Computed values

| Compound | Space group | Method | Calculated electronic band gap [eV] |
|---|---|---|---|
| Fe$_2$Na$_2$OSe$_2$ | I4/mmm, no. 139 | EV93 | 0.00 |
| SnSr$_2$Si$_2$ | P2/m, no. 10 | HSE | 0.00 |